Simulation summary

Compound  Space group  Theory  Remark  Result  measured
alpha-MoB2  P6/mmm  rSCAN  -  electronic DOS in a window of about ±0.4 eV centered on the Fermi energy 0.470 states/eV per atom  -
AuAgMg2Sb2  P-4m2  PBEsol  -  electronic DOS in a window of about ±0.4 eV centered on the Fermi energy 0.155 states/eV per atom; Hill shear modulus 23.85 GPa; E_VRH 64.52 GPa; frequency of the highest optical mode at Γ in the computed cell 219.7 cm-1; mixing energy relative to MgAgSb and MgAuSb in the F-43m structure 1.510 meV per atom; Poisson's ratio (Voigt–Reuss–Hill average) 0.352  -
face-centered cubic lead  -  PBE  doubtful  electronic DOS in a window of about ±0.4 eV centered on the Fermi energy 0.507 states/eV per atom  -
hcp magnesium  P63/mmc  PBEsol  -  electronic DOS in a window of about ±0.4 eV centered on the Fermi energy 0.388 states/eV per atom; elastic tensor component C13 24.13 GPa; frequency of the highest optical mode at Γ in the computed cell 255.7 cm-1  C13 21.4 GPa (single crystal)
AgLa  R-3m  PBE  -  electronic DOS in a window of about ±0.4 eV centered on the Fermi energy 1.122 states/eV per atom  -
Hg3Sr2Ba  P-3m1  LDA  -  electronic DOS in a window of about ±0.4 eV centered on the Fermi energy 0.646 states/eV per atom; mixing energy relative to SrHg and BaHg in the Pm-3m structure 7.046 meV per atom  -
PbMgSe2  P4/mmm  SCAN  -  electronic DOS in a window of about ±0.4 eV centered on the Fermi energy 0.022 states/eV per atom; mixing energy relative to PbSe and MgSe in the Fm-3m structure 142.0 meV per atom  -
C1b AgMgAs  -  PBEsol  -  electronic DOS in a window of about ±0.4 eV centered on the Fermi energy 0.116 states/eV per atom; Hill shear modulus 12.71 GPa; E_VRH 36.10 GPa; elastic tensor component C11 78.76 GPa; elastic tensor component C12 73.57 GPa; elastic tensor component C44 31.03 GPa  -